compound; space group; case; functional; calculated band gap [eV]
monoclinic Ta₂NbSe₆H₃; Cm, monoclinic; -; HSE06+D3; 2.25
tetragonal AlSnS₂ (aluminum tin sulfide); I4/mcm, tetragonal; (100) slab, d_slab = 11.7 Å; HSE06 hybrid DFT; 0.00
monoclinic MgIn₂S₂Te₂; C2, monoclinic; -; WC; 1.01
monoclinic TaMoReSe₆ (tantalum molybdenum rhenium selenide); Cm, monoclinic; -; HSE12; 1.32
orthorhombic ordered Hg₀.₆Zn₀.₄Se₀.₂Te₀.₈(010) surface; Imm2, orthorhombic; d_slab = 4.4 Å; HISS; 2.31
rhombohedral SbP; R3m, rhombohedral; -; HSE06+D3(BJ); 0.00
barytocalcite Ba₀.₅Ca₀.₅CO₃(010) surface; -; d_slab = 7.8 Å; HSE06 hybrid DFT; 5.43
monoclinic AlSiP; Cm, monoclinic; -; r2SCAN+D4; 1.37